Calculated properties

With optB88-vdW//rev-vdW-DF2, we obtain for HCO adsorbed on the Ru(0001) surface precovered with 9.8 × 10^14 CO/cm² (in-plane cell area 1.02 nm²) (remark: the same calculation in rev-vdW-DF2 missed its lab check on clean surfaces) a formation energy w.r.t. CH4(g) + H2O(g) + H2(g) of 1.29 eV.